Simulation summary

the gas-phase reaction MoOCl4 + SiCl(OSiH3)3 → Mo(OSi(OSiH3)3)Cl5 (second reactant: a molecular model of a chloride; surface modeled: silica) was studied in ωB97M-V//ωB97X-D3(BJ), where its Eckart tunneling coefficient of the highest-lying transition state at 100 °C equals 1, its Eckart tunneling coefficient of the highest-lying transition state at 200 °C equals 1, its Eckart tunneling coefficient of the highest-lying transition state at 300 °C equals 1 and its Eckart tunneling coefficient of the highest-lying transition state at 400 °C equals 1.
the gas-phase ligand exchange TaI5 + Si2H6 → TaHI4 + SiH3SiH2I was studied in ωB97M-V//ωB97X-D3(BJ), where its Eckart tunneling coefficient of the highest-lying transition state at 100 °C equals 1, its Eckart tunneling coefficient of the highest-lying transition state at 200 °C equals 1, its Eckart tunneling coefficient of the highest-lying transition state at 300 °C equals 1 and its Eckart tunneling coefficient of the highest-lying transition state at 400 °C equals 1.
the gas-phase abstraction Rh(Me-amd)(CO)2 + OH → Rh(CH3NC(CH2)NCH3)(CO)2 + H2O (Me-amd: N,N'-dimethylacetamidinate) was studied in ωB97M-V//ωB97X-D3(BJ), where its Eckart tunneling coefficient of the highest-lying transition state at 100 °C equals 1, its Eckart tunneling coefficient of the highest-lying transition state at 200 °C equals 1, its Eckart tunneling coefficient of the highest-lying transition state at 300 °C equals 1 and its Eckart tunneling coefficient of the highest-lying transition state at 400 °C equals 1.
Within ωB97M-V//ωB97X-D3(BJ), the gas-phase reaction Hf(CH3CH(CH3)O)4 + SiH3OH → Hf(CH3CH(CH3)O)3(OSiH3) + CH3CH(CH3)OH (second reactant: a molecular model of a lone silanol, in its smallest model; surface modeled: silica) is found to have an Eckart tunneling coefficient of the highest-lying transition state at 100 °C of 1, an Eckart tunneling coefficient of the highest-lying transition state at 200 °C of 1, an Eckart tunneling coefficient of the highest-lying transition state at 300 °C of 1 and an Eckart tunneling coefficient of the highest-lying transition state at 400 °C of 1.
the gas-phase reaction Si(CH3)3(OCH3) + Si(NH2)(OSiH3)3 → Si(CH3)3(NH2) + Si(OCH3)(OSiH3)3 (second reactant: a molecular model of an amino group on oxide; surface modeled: silicon oxynitride) was studied in ωB97M-V//ωB97X-D3(BJ), where its Eckart tunneling coefficient of the highest-lying transition state at 100 °C equals 1, its Eckart tunneling coefficient of the highest-lying transition state at 200 °C equals 1, its Eckart tunneling coefficient of the highest-lying transition state at 300 °C equals 1 and its Eckart tunneling coefficient of the highest-lying transition state at 400 °C equals 1.
the gas-phase silylation Ni(CH2CHCH2)Cp + SiH4 → Ni(CH2CHCH2)(SiH3) + CpH was studied in ωB97M-V//ωB97X-D3(BJ), where its Eckart tunneling coefficient of the highest-lying transition state at 100 °C equals 1, its Eckart tunneling coefficient of the highest-lying transition state at 200 °C equals 1, its Eckart tunneling coefficient of the highest-lying transition state at 300 °C equals 1 and its Eckart tunneling coefficient of the highest-lying transition state at 400 °C equals 1.
the abstraction InCl3(g) + CH3(g) → InCl2(g) + CH3Cl(g) was studied in ωB97M-V//ωB97X-D3(BJ), where its Eckart tunneling coefficient of the highest-lying transition state at 100 °C equals 1.2, its Eckart tunneling coefficient of the highest-lying transition state at 200 °C equals 1.1, its Eckart tunneling coefficient of the highest-lying transition state at 300 °C equals 1.1 and its Eckart tunneling coefficient of the highest-lying transition state at 400 °C equals 1.1.
the gas-phase ligand exchange SiH3N(CH3)2 + SiCl4 → SiH2ClN(CH3)2 + SiHCl3 was studied in ωB97M-V//ωB97X-D3(BJ), where its Eckart tunneling coefficient of the highest-lying transition state at 100 °C equals 1, its Eckart tunneling coefficient of the highest-lying transition state at 200 °C equals 1, its Eckart tunneling coefficient of the highest-lying transition state at 300 °C equals 1 and its Eckart tunneling coefficient of the highest-lying transition state at 400 °C equals 1.
the gas-phase reaction TaF5 + H2O2 → Ta(OOH)F4 + HF was studied in ωB97M-V//ωB97X-D3(BJ), where its Eckart tunneling coefficient of the highest-lying transition state at 100 °C equals 1, its Eckart tunneling coefficient of the highest-lying transition state at 200 °C equals 1, its Eckart tunneling coefficient of the highest-lying transition state at 300 °C equals 1 and its Eckart tunneling coefficient of the highest-lying transition state at 400 °C equals 1.
the gas-phase reaction Al(CH3)3 + SiH3OH → Al(OSiH3)(CH3)2 + CH4 (second reactant: a molecular model of a lone silanol, in its smallest model; surface modeled: silica) was studied in ωB97M-V//ωB97X-D3(BJ), where its Eckart tunneling coefficient of the highest-lying transition state at 100 °C equals 1, its Eckart tunneling coefficient of the highest-lying transition state at 200 °C equals 1, its Eckart tunneling coefficient of the highest-lying transition state at 300 °C equals 1 and its Eckart tunneling coefficient of the highest-lying transition state at 400 °C equals 1.
the gas-phase silylation reaction HfI4 + Si2H6 → Hf(SiH3)I3 + SiH3I was studied in ωB97M-V//ωB97X-D3(BJ), where its Eckart tunneling coefficient of the highest-lying transition state at 100 °C equals 1, its Eckart tunneling coefficient of the highest-lying transition state at 200 °C equals 1, its Eckart tunneling coefficient of the highest-lying transition state at 300 °C equals 1 and its Eckart tunneling coefficient of the highest-lying transition state at 400 °C equals 1.
the gas-phase abstraction Ir(EtCp)(chd) + OH → Ir(cyclo[C(CH2CH2)CHCHCHCH])(chd) + H2O (chd: 1,3-cyclohexadiene) was studied in ωB97M-V//ωB97X-D3(BJ), where its Eckart tunneling coefficient of the highest-lying transition state at 100 °C equals 1, its Eckart tunneling coefficient of the highest-lying transition state at 200 °C equals 1, its Eckart tunneling coefficient of the highest-lying transition state at 300 °C equals 1 and its Eckart tunneling coefficient of the highest-lying transition state at 400 °C equals 1.
the gas-phase reaction of Co(CO)2(NO) with H2O giving the oxidative-addition product CoH(OH)(CO)2(NO) was studied in ωB97M-V//ωB97X-D3(BJ) (remark: spin-contaminated), where its Eckart tunneling coefficient of the highest-lying transition state at 100 °C equals 1.6, its Eckart tunneling coefficient of the highest-lying transition state at 200 °C equals 1.4, its Eckart tunneling coefficient of the highest-lying transition state at 300 °C equals 1.2 and its Eckart tunneling coefficient of the highest-lying transition state at 400 °C equals 1.2.
Within ωB97M-V//ωB97X-D3(BJ), the ligand redistribution RuF5(g) + AlH3(g) → RuHF4(g) + AlH2F(g) is found to have an Eckart tunneling coefficient of the highest-lying transition state at 100 °C of 1, an Eckart tunneling coefficient of the highest-lying transition state at 200 °C of 1, an Eckart tunneling coefficient of the highest-lying transition state at 300 °C of 1 and an Eckart tunneling coefficient of the highest-lying transition state at 400 °C of 1.
Within ωB97M-V//ωB97X-D3(BJ), gas-phase HCl oxidative addition at the iridium center of [Ir(acac)(CO)2] affording [IrH(acac)Cl(CO)2] (acac: acetylacetonate) is found to have an Eckart tunneling coefficient of the highest-lying transition state at 100 °C of 1.4, an Eckart tunneling coefficient of the highest-lying transition state at 200 °C of 1.2, an Eckart tunneling coefficient of the highest-lying transition state at 300 °C of 1.1 and an Eckart tunneling coefficient of the highest-lying transition state at 400 °C of 1.1.
Within ωB97M-V//ωB97X-D3(BJ), the ligand redistribution SnCl4(g) + SiH2I2(g) → SnCl3I(g) + SiH2ClI(g) is found to have an Eckart tunneling coefficient of the highest-lying transition state at 100 °C of 1, an Eckart tunneling coefficient of the highest-lying transition state at 200 °C of 1, an Eckart tunneling coefficient of the highest-lying transition state at 300 °C of 1 and an Eckart tunneling coefficient of the highest-lying transition state at 400 °C of 1.